Q: What does hybrid DFT (HSE06) give for a V_O–H pair near the orthorhombic Hf₀.₅Zr₀.₅O₂(100)/amorphous SiO₂ heterointerface (1.8 Å deep in the o-phase Hf₀.₅Zr₀.₅O₂, relative to interface 1) (remark: one site in one model; the defect moves or rebonds away from this site; the passivant doesn't stay bonded at the defect; a nearby site is lower; a lower state of another sort isn't counted; includes a wider rearrangement of the stack; its depth differs with its charge; not checked against measurements)?
A: The binding energy (positive if bound) relative to interstitial H 6.2 Å into the orthorhombic Hf0.5Zr0.5O2 (Fermi level at the VBM of orthorhombic Hf0.5Zr0.5O2) is -0.38 eV and the binding energy (positive if bound) relative to interstitial H 6.2 Å into the orthorhombic Hf0.5Zr0.5O2 (Fermi level at mid-gap of orthorhombic Hf0.5Zr0.5O2) is -0.38 eV.